Calculated properties

- clean (1̄11) face of ZrO₂ in the monoclinic phase, surface Zr atom (bonded to 6 O and H; 1.1 Å below the adsorbate-free surface's top heavy atom) beside intact adsorbed SiH2(NEt2)2, adsorption density 0.75 nm⁻²: r²SCAN ΔSCF on r²SCAN+rVV10 geometries (remark: its lab check passed, but had no case like this; less sure for a transition metal in a compound) Zr 3d5/2 binding energy shift relative to the substrate peak 0.06 eV, initial-state contribution to the substrate-referenced zirconium 3d5/2 binding-energy shift 0.06 eV, final-state term of ΔE_B(Zr 3d5/2) relative to the substrate peak 0.00 eV
- Si(111) with a monolayer of H (one on each outermost Si atom), etch step (*Si)2SiI2 + I2(g) → (*Si)SiI3 + *SiI (I2 breaking the Si-Si back bond; once the site has reacted with 1 HI), 1.15 nm² slab model: r²SCAN+rVV10 (remark: other bonds change too; the saddle covers only part of the step) ZPE(TS) − ZPE(adsorbed reactant) -0.03 eV, ZPE(TS) − ZPE(separated reactants) -0.02 eV
- cobalt disilicide (No. 225), free-standing 1.64 nm diameter [100] nanowire, 90-atom Co₃₀Si₆₀ repeat unit, axial transport at 300 K: r²SCAN (remark: not checked against measurements; partly reconstructed from the ideal cut) ballistic conductance at E − E_F = +0.2 eV 6.27 G₀
- a-InGaZnO (In:Ga:Zn = 2:3:1), O atom (neighbours Ga at 1.85 Å (which has 4 O), In at 2.09 Å (5 O), In at 2.14 Å (4 O); 2.57 Å from the defect) at an O vacancy (charge +2; the missing O was bonded to 3 In; nearest metals In at 2.2 Å, In at 2.4 Å, In at 2.7 Å, Ga at 2.8 Å and Zn at 3.3 Å), 1 eV broadening, energies calibrated against the measured ZnO peak: r²SCAN with half a core hole (remark: not checked against measurements; a learned potential made the glass) X-ray absorption cross-section σ at O K-edge peak 1 of 3 0.88 Mb, absolute height of the 2nd of 3 peaks in the oxygen K-edge absorption spectrum 1.04 Mb, peak absorption cross section σ_peak at the oxygen K edge (3rd peak out of 3) 0.78 Mb
- a-InGaZnO (In:Ga:Zn = 1:4:1), Ga atom (bonded to 5 O; 3.66 Å from the defect) at interstitial H (charge +1; as a hydroxyl; nearest metals Zn at 2.4 Å, In at 2.7 Å, In at 2.8 Å, Zn at 2.9 Å and Ga at 3.2 Å): HSE06 on r²SCAN geometries (remark: such values missed their lab check; a learned potential made the glass) C_Q(⁷¹Ga) 9.9 MHz
- H-saturated Ge(100)-(2×1) dimer surface, one H per dimer atom, reaction Ge-H* + AlCl3 → Ge-AlCl2* + HCl (ligand exchange on a hydrogen-ended surface), lateral cell area of 1.28 nm²: transition-state theory on r²SCAN+rVV10 (remark: not checked against measurements; a higher saddle may lie on the way; other bonds change too; the products lie above the transition state) log10 of the reaction rate per free site in s⁻¹ from the gas at 1 Torr and 100 °C -4.6, log10 of the reaction rate per free site in s⁻¹ from the gas at 1 Torr and 200 °C -3.3, log10 of the reaction rate per free site in s⁻¹ from the gas at 1 Torr and 300 °C -2.3, log10 of the reaction rate per free site in s⁻¹ from the gas at 1 Torr and 400 °C -1.6, log k (base 10, s⁻¹) referenced to the adsorbed state, T = 100 °C -4.2, log k (base 10, s⁻¹) referenced to the adsorbed state, T = 200 °C -0.5
- Si-H bond oxidation by H₂O₂ in aqueous solution (Si cluster model SiH(SiH₃)F-H), stepwise oxidative pathway, 1 M etchant, 3 added explicit waters: r²SCAN-D4/SMD//B3LYP-D4 (remark: this method missed its lab check) complexation free energy at 25 °C (reactant complex minus separated reactants) 22.7 kJ mol⁻¹, ΔG(separated reactants → intermediate adduct) at 25 °C 35.6 kJ mol⁻¹, second transition-state free energy at 25 °C for oxygen–hydrogen bond formation with hydrogen transfer and cleavage of the Si–H and O–O bonds, referenced to infinitely separated reactants 51.3 kJ mol⁻¹, Gibbs free energy of the product complex relative to the separated reactants at 25 °C -424.2 kJ mol⁻¹
- unpassivated β-Ga₂O₃ (010) surface, etch step *GaF + HF(g) → *GaF-F + H (on 1 O), where F is shared with Ga (HF splitting its H-F bond; once the site has reacted with 1 HF), 1.37 nm² slab model: HSE06-D3(BJ)//r²SCAN+rVV10 (remark: not checked against measurements; other bonds change too; the surface is metastable, as it has a lower form) energy of the same dissociation relative to the separated reactants, product in its lowest-energy structure found even if bonded otherwise than in the equation -1.68 eV
- clean (110) surface of molybdenum, band of the symmetric Mo-N stretch of N bonded to two C and two Mo (mixed with the motion of the slab's own bonds; one mode per cell) at the reacting site before the step NMe2* → MeN=CH2* + H* (earlier: NMe2 is adsorbed alone), A_cell = 1.1 nm²: r²SCAN+rVV10 mean internuclear distance r of the bonds taking part in the stretch 2.202 angstrom, bond-projected interatomic force constant in Cartesian coordinates 5.6 eV/Å², assigned motion's contribution to the vibrational band 45 %
- Si₀.₅Ge₀.₅(100)-2×1 with one H saturating the dangling bond of each dimer atom, etch step (*GeH)(*Si)2SiH + Cl2(g) → (*Si)2SiHCl + *GeHCl (Cl2 breaking the Si-Ge dimer bond), 1.22 nm² surface cell, reaction at Si breaking its 2.46 Å bond, initial-state bond distances 1.49 Å (H), 2.35 Å (Si), 2.36 Å (Si) and 2.46 Å (Ge): r²SCAN+rVV10 (remark: one random arrangement of the alloy; so low a frequency is only rough) TS imag. freq. (lower limit) 134 cm^-1
- clean (112̄0)-oriented AlN surface, neutral Zn atom on Al's site, lateral cell size 1.07 nm²: r²SCAN+rVV10 (remark: its k-points omit Γ, so the gap may be too wide) highest occupied level of the slab (with Zn in the third atomic layer, relative to vacuum) -6.09 eV, lowest unoccupied level of the slab (with Zn in the third atomic layer, relative to vacuum) -5.78 eV, highest occupied level of the slab (with Zn in the fourth atomic layer, relative to vacuum) -5.79 eV, lowest unoccupied level of the slab (with Zn in the fourth atomic layer, relative to vacuum) -5.51 eV
- rhombohedral yttrium oxyfluoride (No. 166), P substituting for F: G0W0 from r²SCAN + r²SCAN relaxation energies (remark: an unsure finite-size correction; the host's gap may be too narrow; not converged with the cell's size; not checked against measurements) charge-state transition level (+6/+4) referenced to the VBM 2.22 eV
- MgSiO₃ with an amorphous structure, reaction Mg-O + NH3 → Mg-NH2 + H-O of one molecule with one Mg-O bond, at one 1.88 Å bond picked for a low product, with the attacked Mg bonded to 4 O, and the leaving O to 1 Si and 2 Mg at angles of 118° and 119° to the bond, at the transition state: r²SCAN+rVV10 (remark: a learned potential made the glass; other bonds change too; the attacked bond doesn't fully break) ν_imag (rest of the glass frozen) 547 cm^-1, interatomic distance from the attacked Mg center to the leaving-group O 2.27 angstrom, distance between the attacked Mg and the N of the molecule 2.23 angstrom, distance between the N of the molecule and the transferred H 1.38 angstrom, distance of the transferred hydrogen atom from the leaving oxygen atom 1.17 angstrom
- Si2Cl6 adsorbed on GaN(0001), with NH2 on three in four of the top Ga atoms and NH3 on the rest, coverage 0.95 per nm², intact: r²SCAN+rVV10 (remark: the slab has an unscreened polarization field; at best metastable, as a reacted form is lower in r2SCAN+rVV10) closest-contact distance between adsorbate Cl and surface H atoms not bonded to each other 2.89 angstrom, largest Si-Si bond length change upon adsorption 0.030 angstrom, largest Δr(Si–Cl) upon adsorption 0.006 angstrom
- β-Si₃N₄(0001) with NH₂ and NH coverages of 6.0 and 6.0 nm⁻², band of the wag of NH2 bonded to Hf (2 modes per cell) at the reacting site before the step N-H* + N-Hf(NH2)3* → (N)2Hf(NH2)2* + NH3 (earlier: HfCl4 binds at N-H and loses Cl as HCl, then NH3 replaces the grafted group's Cl with NH2, releasing HCl (three times)), A_cell = 1.5 nm²: r²SCAN+rVV10 (remark: such values missed their lab check in r2SCAN+rVV10; less sure, as it couples to atoms that were held) intensity-weighted mean harmonic frequency 452 cm^-1, vibrational wavenumber in the harmonic approximation with hydrogen exchanged for deuterium 342 cm^-1
- interstitial H in amorphous In-Ti oxide (In:Ti = 5:1), 155-atom sample no. 3, Fermi level at the conduction band minimum, against ½H2: HISS (remark: a learned potential made the glass; the activation energy is too high, to judge by measurements on In-Ga-Zn oxides) E_f + E_m (lowest formation energy, long-range migration barrier), q = +1 0.69 eV
- amorphous oxide of In and Zn in the atomic ratio 5:1, O atom (bonded to 3 In and 1 Zn; 3.34 Å from the defect) at interstitial H (charge -1; as a hydroxyl; nearest metals Zn at 2.5 Å, In at 2.6 Å, In at 2.6 Å, In at 2.7 Å and In at 3.1 Å): LAK on r²SCAN geometries (remark: such values missed their lab check; a learned potential made the glass; it may ionize in a larger cell; metals trap two of the electrons, and in HSE06 such forms are almost never as stable as charge +1; includes a lasting rearrangement of the glass) ¹⁷O QCC (C_Q) -1.96 MHz
- hydroxylated hexagonal La₂O₃(0001) surface with 10.0 OH/nm², reaction O-H* + Hf(NMe2)4 → O-Hf(NMe2)3* + HNMe2 (first ligand exchange), lateral cell area of 1.20 nm²: r²SCAN+rVV10 (remark: this method missed its lab check on barriers; the path ends above the lowest product, and the step's own rise may be far lower) energetic span of the reaction path, desorption included (largest rise from any state to a later one) 0.60 eV
- the reaction Al(CH3)2(Cp)* → Al(CH3)2* + (Cp)* on Al-terminated NiAl(100): rev-vdW-DF2 (remark: this method missed its lab check; an adsorbate's ring lies on the surface, and has nearly left its metal; no saddle was found on the path) energy barrier of the proposed pathway from the adsorbed reactant 0.18 eV
- α-quartz SiO2 (P3221), Hf on Si's site next to Hf on Si's site, charge +1, spin 1/2, about C1 symmetry, nucleus: Hf with 4 O at 1.90 to 2.08 Å, part of the defect, 2.08 Å from the atom with the most spin: DD-PBE0 on HSE06 geometries (remark: the isotropic part lacks core polarization) isotropic hyperfine coupling constant of ¹⁷⁷Hf -28.4 MHz, ¹⁷⁷Hf anisotropic hyperfine parameter b (A∥ = a + 2b) 4.09 MHz
- Ta_Ni substitutional defect in amorphous Ni₅₅W₄₅, arithmetic mean over sites: RPBE on r²SCAN geometries (remark: not checked against measurements; a learned potential made the glass; only 1 site gave a value; sites were chosen for an easy hop of the host's atom) vacancy exchange barrier with a neighboring Ni vacancy 0.11 eV
- clean (111) surface of aluminum, surface Al atom (bonded to 6 Al, and to Cl and Ta of the adsorbate; 0.4 Å above the adsorbate-free surface's top heavy atom) beside intact adsorbed TaCl5, adsorption density 0.91 nm⁻²: r²SCAN ΔSCF on r²SCAN+rVV10 geometries (remark: its lab check passed, but had no case like this) Al 2p3/2 core-level binding energy (CLBE, Fermi-level reference, aligned to one measured peak) 73.17 eV, Al 2p3/2 binding energy shift relative to the substrate peak 0.52 eV, initial-state contribution to the substrate-referenced aluminum 2p3/2 binding-energy shift 0.49 eV, final-state term of ΔE_B(Al 2p3/2) relative to the substrate peak 0.03 eV
- a-InGaZnO (In:Ga:Zn = 3:1:2), O atom (bonded to 3 In and 1 Zn; 3.57 Å from the defect) at an O vacancy (charge +2; the missing O was bonded to 4 In; nearest metals In at 2.3 Å, In at 2.4 Å, In at 2.5 Å, In at 2.6 Å and Ga at 3.5 Å): LAK on r²SCAN geometries (remark: such values missed their lab check; a learned potential made the glass) ¹⁷O QCC (C_Q) -1.68 MHz
- a-Al₂O₃ (7.2 OH/nm²), band of the bend of OH bonded to two Al (the 3rd highest in wavenumber of 4 such; one mode per cell) at the reacting site after the step O-H* + HfCl4 → O-HfCl3* + HCl, A_cell = 1.1 nm²: r²SCAN+rVV10 (remark: one small patch, and a learned potential made the glass; other bonds also changed, which the equation doesn't show; the product may have lower forms) assigned motion's contribution to the vibrational band 77 %